{"formula": "monoclinic Ca2IrGa6", "sg": "C2/m", "xc": "r²SCAN", "elastic stiffness C11 [GPa]": 127, "elastic stiffness C12 [GPa]": 32.3, "elastic stiffness C13 [GPa]": 67.0, "elastic stiffness C22 [GPa]": 153, "elastic stiffness C23 [GPa]": 74.0, "elastic stiffness C33 [GPa]": 130}
{"formula": "rhombohedral K2PuPd3H12", "sg": "R-3m", "xc": "r²SCAN", "saturation magnetisation μ_0M_s [T]": 0.30, "spin polarisation P(EF) [%]": 50}
{"formula": "rhombohedral Cr2GaC", "sg": "R-3m", "xc": "r²SCAN", "C 2p orbital occupancy per atom": 3.3, "centre of gravity of the occupied C 2p states with respect to the Fermi energy [eV]": -4.69}
{"formula": "Y3Mg3Ag2", "sg": "P-62m", "xc": "r²SCAN", "minimum Y–Ag interatomic distance [Å]": 3.04, "minimum Mg–Ag interatomic distance [Å]": 3.10}
{"formula": "CmPSe4", "sg": "P-1", "xc": "r2SCAN+rVV10", "volume [Å3/atom]": 28}
{"formula": "tetragonal TiV2Re3", "sg": "P4/mmm", "xc": "r²SCAN", "Bader partial charge averaged over Ti sites [e]": 1.37, "Bader partial charge averaged over V sites [e]": 1.05, "Bader partial charge averaged over Re sites [e]": -1.16}
{"formula": "rhombohedral Cm2SeF4", "sg": "R-3m", "xc": "r²SCAN", "convex hull distance ΔE_hull [meV per atom]": 0.0, "E_coh [eV per atom]": 5.70, "mass per unit volume [g/cc]": 9.83, "total moment μ_tot [μB per formula unit]": 0.00, "ΔEf with SOC [eV per atom]": -3.728}
{"formula": "triclinic C6H12N2O2S", "sg": "P-1", "xc": "r2SCAN+rVV10 shifted to the HSE06 gap", "photon energy hν at the 1 per micron onset of direct absorption [eV]": 5.09, "calculated blueshift of the absorption onset from the bandgap [eV]": 0.17, "photon energy hν at the 10 per micron onset of direct absorption [eV]": 5.31, "direct absorption coefficient at 589 nm [per μm]": 0.00, "ideal solar cell efficiency η (thickness L = 0.5 μm, direct absorption) [%]": 0.0}
{"formula": "hexagonal Sc3CuAl3Si2", "sg": "P-62m", "xc": "r²SCAN", "reflectance dip wavelength [nm]": 490, "dip reflectivity R_dip [%]": 50}
{"formula": "Y4Au3In", "sg": "P4/mmm", "xc": "r²SCAN", "σ_abs/V for a small spherical nanoparticle in water at λ = 400–700 nm [μm²/μm³]": 22, "σ_abs/V for a small spherical nanoparticle in water at λ = 700–1350 nm [μm²/μm³]": 8.9}
{"formula": "CaMg14MnO16", "sg": "P4/mmm", "xc": "r2SCAN+U", "shear modulus G [GPa]": 122, "tensile modulus [GPa]": 292, "transverse contraction ratio": 0.20, "mass per unit volume [g/cc]": 3.68, "bulk modulus [GPa]": 161, "A^U": 0.13}
{"formula": "tetragonal Ca2Pt4AlGe3", "sg": "P-4m2", "xc": "r²SCAN", "remark": "elastically unstable", "elastic stiffness C11 [GPa]": 148, "elastic stiffness C12 [GPa]": 74.3, "elastic stiffness C13 [GPa]": 116, "elastic stiffness C33 [GPa]": 190, "elastic stiffness C44 [GPa]": 45.7, "elastic stiffness C66 [GPa]": -11.5}
{"formula": "orthorhombic Y2SnSb", "sg": "Cmcm", "xc": "r2SCAN+rVV10", "mean Y Bader volume [Å3]": 17.4, "mean Sn Bader volume [Å3]": 36.7, "mean Sb Bader volume [Å3]": 42.4}
{"formula": "hexagonal Sr4Zn3F14", "sg": "P-62m", "xc": "GW (G₀W₀@r2SCAN)", "calculated smallest valence-to-conduction band separation at the same k-point [eV]": 9.47, "renormalisation factor Z at the valence-band maximum": 0.81, "Z_CBM": 0.88, "bandgap calculated with spin–orbit coupling (SOC) [eV]": 9.40, "calculated direct gap Eg,dir with spin-orbit coupling included [eV]": 9.45}
{"formula": "monoclinic Cu3(TeO3)2Br2", "sg": "C2/m", "xc": "HSE06", "size of the largest magnetic moment inside any copper atomic sphere [μB]": 0.73}
{"formula": "cubic La12Ni6Ag", "sg": "Im-3", "xc": "r²SCAN", "volume [Å3/atom]": 28}